Computed values

## CsKSb (space group R-3m)
r2SCAN results
optical dielectric constant calculated with r2SCAN: 6.25

## Be2B2O5 (space group Pna21)
r2SCAN results
optical dielectric constant calculated with r2SCAN: 2.90

## CaCd2P2 (space group P-3m1)
r2SCAN results
optical dielectric constant calculated with r2SCAN: 9.90

## BeWO4 (space group I4_1/amd)
r2SCAN results
optical dielectric constant calculated with r2SCAN: 6.21

## AgZn2GaSe4 (space group I-4)
r2SCAN results
optical dielectric constant calculated with r2SCAN: 7.19

## huntite (CaMg3(CO3)4)
r2SCAN results
optical dielectric constant calculated with r2SCAN: 2.64

## LiAg2SbSeS3 (space group Pmn2_1)
r2SCAN results
optical dielectric constant calculated with r2SCAN: 6.56

## Ba2AlTaO6 (space group Fm-3m)
r2SCAN results
optical dielectric constant calculated with r2SCAN: 4.31